First-principles data

Calculations on La2GeBr2 in P-3m1 with r2SCAN+rVV10 yield a nearest neighbours (La–Ge) of 3.07 Å and a nearest neighbours (La–Br) of 3.09 Å. With DFT (r2SCAN), we obtain for CaMg6Ga6 in Immm an absorption of a small sphere in water (400 to 700 nm) of 10 μm²/μm³ and an absorption of a small sphere in water (700 to 1350 nm) of 1.8 μm²/μm³. Calculations on Hf2Rh5Sn in Pbam with DFT (r2SCAN) yield an electrons per atom (filled shells, Hf 5d) of 2.8, a band centre from the Fermi level (filled shells, Hf 5d) of -3.16 eV, an electrons per atom (filled shells, Rh 4d) of 8.3, a band centre from the Fermi level (filled shells, Rh 4d) of -2.65 eV, an electrons per atom (filled shells, Sn 5s) of 1.2 and a band centre from the Fermi level (filled shells, Sn 5s) of -8.75 eV. Calculations on KMnSbI6 in P312 with r2SCAN+U+rVV10 yield a nearest neighbours (Mn–I) of 2.92 Å, a nearest neighbours (Sb–I) of 3.03 Å and a nearest neighbours (K–I) of 3.44 Å.